4H-SiC in P6_3mc, O_{C}–Sc_{Si} complex, 4H polytype, charge 0, spin 1/2, on the hexagonal site of C and the quasi-cubic site of Si, about C1 symmetry, nucleus: C with 4 Si at 1.86 to 1.89 Å, 1.86 Å from the atom with the most spin, the higher in isotropic coupling's size of 2 such | DFT-HSE06 | ¹³C hyperfine A-tensor eigenvalue closest to zero: 18.1 MHz | A(¹³C) principal value (second largest in magnitude): 18.2 MHz | largest-magnitude principal value of the ¹³C hyperfine tensor: 34.2 MHz | core spin-polarisation contribution to the ¹³C Fermi contact term: -4.33 MHz